BaH2TeO2F4 in Pmn21, (110) surface, half a layer of H2F2 termination above F, from the bulk band edges by hybrid DFT (HSE06) -> E_vac − E_CBM 1.15 eV
CaCoN3 in C2/m, (11-1) surface, N termination above N and CaCoN, from the bulk band edges by hybrid DFT (HSE06) -> E_vac − E_CBM 2.26 eV
BiCu3S3 in P212121, (001) surface, Cu termination above S, from the bulk band edges by hybrid DFT (HSE06) -> E_vac − E_CBM 4.09 eV
Ca2Ti3O8 in C2/m, (31-1) surface, 2 O termination above Ti, from the bulk band edges by hybrid DFT (HSE06) -> E_vac − E_CBM 3.14 eV